First-principles data

Calculations on a single Pd adatom on Ir(111) with DFT-PBEsol (remark: the same calculation in r2SCAN+rVV10 missed its lab check on barriers) yield a hopping diffusion barrier in the easiest direction of 0.190 eV.
With rev-vdW-DF2, we obtain for a single N adatom on monolayer 1T-PtS2 (remark: the same calculation in r2SCAN+rVV10 missed its lab check on barriers; the adatom is metastable, as it's lower once it enters or rearranges the surface; it may sink or react before it hops) a hopping diffusion barrier in the easiest direction of 1.603 eV.
With r2SCAN+rVV10, we obtain for a single Ge adatom on the W(110) surface (remark: this method missed its lab check on barriers) a hopping diffusion barrier in the easiest direction of 0.705 eV.
With r2SCAN+rVV10, we obtain for a single Ge adatom on Ta(110) (remark: this method missed its lab check on barriers) a hopping diffusion barrier in the easiest direction of 0.664 eV.